Crystal & Symmetry & System & Method & Cubic forces at classical thermal displacements percent of harmonic & Four phonon percent of heat carrying phonons scattering & Tunnelling percent of conductivity \\
\hline
SrGa2SnO6 & R-3 & at 300 K & DFT (r2SCAN) & 14 & 4 & 5 \\
CoRu & Pmma, no. 51 & evaluated at temperature T = 300 K & DFT (r2SCAN) & 14 & 11 & 1 \\
BaMn₃(P₂O₇)₂ & P2₁/c, no. 14 & evaluated at temperature T = 300 K & r2SCAN+U & 14 & 6 & 19 \\
BaTiTeO₆ & P3̄1c, no. 163 & evaluated at temperature T = 300 K & DFT (r2SCAN) & 14 & 6 & 5 \\
HgZnSe2 & Cm & at 300 K & r2SCAN+rVV10 & 25 & 36 & 14 \\
Rh₂S₃ & R3̄c, no. 167 & evaluated at temperature T = 600 K & DFT (r2SCAN) & 17 & 5 & 1 \\
Y₃InO₆ & Cmc2₁, no. 36 & evaluated at temperature T = 300 K & DFT (r2SCAN) & 16 & 9 & 13 \\
Ba₂Ca₂BiPO & I4mm, no. 107 & evaluated at temperature T = 300 K & r2SCAN+rVV10 & 16 & 12 & 5 \\
Ag₂Al₂SeS₃ & C2, no. 5 & evaluated at temperature T = 300 K & DFT (r2SCAN) & 21 & 27 & 18 \\
wadeite-type Rb₂TiSi₃O₉ & - & evaluated at temperature T = 300 K & DFT (r2SCAN) & 14 & 15 & 22 \\
Sr₃Cr₂Ge₃O₁₂ garnet & - & evaluated at temperature T = 300 K & r2SCAN+U & 15 & 3 & 11 \\
CuNb₃O₈ & P2₁/c, no. 14 & evaluated at temperature T = 300 K & DFT (r2SCAN) & 16 & 13 & 37 \\